## O vacancy near the interface of amorphous HfO2 on monolayer WSe2, interface 2, depth 3.5 Å into a-HfO2, 4 hafnium neighbors
TASK results
remark: one site in one model; one charge is only metastable; not converged with the cell's size; the same calculation in HSE06 missed its lab check
Et − EV (+1/0, ML WSe2): 1.67 eV